According to r2SCAN+rVV10, bis(ethylcyclopentadienyl)ruthenium adsorbed on a full inhibitor layer of (dimethylamino)trimethylsilane (bound by SiMe3(NMe2) + H* → SiC3H9* + C2H7N; 2.5 per nm²) on amorphous Si2N2O (1.7 NH2/nm², 3.4 OH/nm², 3.4 NH/nm²) (cell footprint 1.18 nm²) (remark: one patch of a glass that a learned potential made; the slab has a lower form) has a nearest-neighbor distance from the molecule's H to surface N of 2.57 angstrom, a vertical distance of the precursor's Ru above the undisturbed layer's highest heavy atom of 2.2 angstrom and a net molecular charge in the adsorbed state (Bader partitioning) of 0.01 e.